Task: estimate the r2SCAN result for a P vacancy near the interface of Al2O3 on In-terminated InP(001) (2.0 Å into the InP from interface 1, the upper cation-terminated (001) face of InP against Al2O3, at a site bonded to 4 In) (remark: one site in one model; a metastable level in HSE06; the same calculation in HSE06 missed its lab check).
Answer: trap energy E_T − E_V for the +3/+2 transition, with respect to the InP valence band 0.24 eV

Q: What does TASK give for V_P near the HfO₂/InP(001) interface with In termination (2.0 Å into the InP from interface 2, the lower cation-terminated (001) face of InP against HfO2, at a site bonded to 4 In) (remark: one site in one model; one charge is only metastable; the same calculation in HSE06 missed its lab check)?
A: The trap energy E_T − E_V for the +2/+1 transition, with respect to the InP valence band is -0.06 eV.